DFT results

formula & space group & system & method & remark & result \\
\hline
monoclinic zirconia & P2$_1$/c & complex of Zr-site Nb and Zr-site La (NbZr–LaZr), charge +1, spin 1/2, about C1 symmetry, nucleus: Nb with 7 O at 1.87 to 2.30 Å, part of the defect, 4.65 Å from the atom with the most spin & hybrid DFT (HSE06) & a lower, rearranged state exists & atomic spin population (Voronoi partitioning) 0.000 electrons \\
monoclinic hafnium oxide & P2$_1$/c & complex of Hf-site Ti and Hf-site Sr (TiHf–SrHf), charge -1, spin 1/2, about C1 symmetry, nucleus: Hf with 7 O at 1.98 to 2.31 Å, 2.2 Å from the atom with the most spin & r2SCAN on HSE06 geometries & this charge is never the stable one & atomic spin population (Voronoi partitioning) -0.012 electrons \\
wurtzite gallium nitride & - & complex of Ga-site Cd and Ga-site Al (CdGa–AlGa), charge 0, spin 1/2, about Cs symmetry, nucleus: Cd with 4 N at 2.14 to 2.26 Å, part of the defect, 2.26 Å from the atom with the most spin & r2SCAN on HSE06 geometries & - & atomic spin population (Voronoi partitioning) 0.035 electrons \\
h-boron nitride & - & complex of N-site O and B-site Mg (ON–MgB), at the measured lattice, charge +1, spin 1/2, about Cs symmetry, nucleus: N with 3 B at 1.44 to 1.45 Å, 2.43 Å from the atom with the most spin, mean of 2 alike, the lower in isotropic coupling's size of 2 such & r2SCAN on HSE06 geometries & - & atomic spin population (Voronoi partitioning) 0.032 electrons \\
C-type yttrium oxide & - & complex of Y-site Zr and Y-site Ca (ZrY–CaY), charge +1, spin 1/2, on the Y site with 6 O at a mean 2.28 Å and the Y site with 6 O at a mean 2.28 Å, about C1 symmetry, nucleus: Y with 6 O at 2.17 to 2.54 Å, 2.54 Å from the atom with the most spin & DD-PBE0 on HSE06 geometries & - & atomic spin population (Voronoi partitioning) -0.001 electrons \\
4H-SiC & P63mc & Rh on Si's site, 4H polytype, charge -1, spin 1, on the hexagonal site of Si, about Cs symmetry, nucleus: Si with 4 C at 1.85 to 1.89 Å, 3.08 Å from the atom with the most spin, mean of 2 alike & hybrid DFT (HSE06) & the ground state is unsure & atomic spin population (Voronoi partitioning) 0.029 electrons; local s-channel spin population (PAW-sphere projection) 0.002 electrons; p-projected spin magnetization within the atom's PAW sphere 0.002 electrons; N$_d$↑ − N$_d$↓ in the atom's PAW sphere 0.007 electrons \\
β-silicon nitride & - & complex of a missing N atom and Si-site Hf (VN–HfSi), charge -2, spin 1/2, on the N site with 3 Si at a mean 1.74 Å, about Cs symmetry, nucleus: Si with 4 N at 1.68 to 1.75 Å, 3.03 Å from the atom with the most spin, mean of 2 alike & r2SCAN on HSE06 geometries & - & atomic spin population (Voronoi partitioning) 0.002 electrons \\
ordered Hf$_{0.5}$Zr$_{0.5}$O$_2$ & Pc & complex of Hf-site W and Hf-site Al (WHf–AlHf), polar orthorhombic phase, Hf and Zr in alternate (001) planes, charge -2, spin 3/2, about C1 symmetry, nucleus: W with 6 O at 2.07 to 2.17 Å, part of the defect and with the most spin & PBEsol on HSE06 geometries & - & atomic spin population (Voronoi partitioning) 1.995 electrons \\
α-alumina & R$\bar{3}$c & Al-site Tc (TcAl), charge +3, spin 1/2, about C1 symmetry, nucleus: Al with 6 O at 1.84 to 1.95 Å, 3.35 Å from the atom with the most spin & r2SCAN on HSE06 geometries & - & atomic spin population (Voronoi partitioning) 0.005 electrons \\
MgO & Fm-3m & Ni on Mg's site, charge 0, spin 1, about Oh symmetry, nucleus: Ni with 6 O at 2.11 Å, part of the defect and with the most spin & PBEsol on HSE06 geometries & - & atomic spin population (Voronoi partitioning) 1.541 electrons \\
tetragonal SrTiO3 & I4/mcm & Au on Ti's site, charge -2, spin 1/2, about C1 symmetry, nucleus: Ti with 6 O at 1.82 to 2.07 Å, 3.9 Å from the atom with the most spin & DD-PBE0 on HSE06 geometries & this charge is never the stable one; some of the distortion may be the host's own & atomic spin population (Voronoi partitioning) 0.030 electrons \\
diamond cubic silicon & - & complex of Te on a lattice site and Bi on a lattice site (TeSi–BiSi), charge 0, spin 1/2, about C3v symmetry, nucleus: Te with 3 Si at 2.57 to 2.58 Å and 1 Bi at 3.21 Å, part of the defect, 2.57 Å from the atom with the most spin & r2SCAN on HSE06 geometries & probably depends on the cell's size & atomic spin population (Voronoi partitioning) 0.025 electrons \\
cubic gallium phosphide & - & complex of P-site S and P-site S (SP–SP), charge +1, spin 1/2, about C2v symmetry, nucleus: P with 4 Ga at 2.36 Å, 5.97 Å from the atom with the most spin, mean of 4 alike & DD-PBE0 on HSE06 geometries & this charge is never the stable one & atomic spin population (Voronoi partitioning) 0.009 electrons \\
zinc-blende SiGe & F-43m & Ta on Si's site, an ordered alloy, charge -1, spin 1, about Td symmetry, nucleus: Si with 4 Ge at 2.39 to 2.40 Å, 7.87 Å from the atom with the most spin, mean of 12 alike & r2SCAN on HSE06 geometries & - & atomic spin population (Voronoi partitioning) 0.002 electrons \\
cubic gallium arsenide & - & Ga-site Pd (PdGa), charge -1, spin 1, about C3v symmetry, nucleus: Pd with 4 As at 2.44 to 2.46 Å, part of the defect and with the most spin & hybrid DFT (HSE06) & the ground state is unsure; sensitive to the k-mesh & atomic spin population (Voronoi partitioning) 0.720 electrons; local s-channel spin population (PAW-sphere projection) -0.001 electrons; p-projected spin magnetization within the atom's PAW sphere 0.036 electrons; N$_d$↑ − N$_d$↓ in the atom's PAW sphere 0.541 electrons \\
rutile tin dioxide & - & Sn-site Zn (ZnSn), charge +1, spin 3/2, about Cs symmetry, nucleus: Sn with 6 O at 2.02 to 2.18 Å, 3.7 Å from the atom with the most spin, mean of 2 alike & r2SCAN on HSE06 geometries & a lower, rearranged state exists & atomic spin population (Voronoi partitioning) -0.007 electrons \\
wurtzite aluminum nitride & - & Al-site Zr (ZrAl), charge 0, spin 1/2, about Cs symmetry, nucleus: Al with 4 N at 1.85 to 1.90 Å, 3.2 Å from the atom with the most spin, mean of 2 alike & r2SCAN on HSE06 geometries & - & atomic spin population (Voronoi partitioning) 0.007 electrons \\
hexagonal lanthanum oxide & P$\bar{3}$m1 & La-site Ti (TiLa), charge +2, spin 1/2, about Cs symmetry, nucleus: La with 7 O at 2.34 to 2.80 Å, 2.8 Å from the atom with the most spin, mean of 2 alike & hybrid DFT (HSE06) & - & atomic spin population (Voronoi partitioning) -0.004 electrons; p-projected spin magnetization within the atom's PAW sphere -0.001 electrons; N$_d$↑ − N$_d$↓ in the atom's PAW sphere -0.002 electrons \\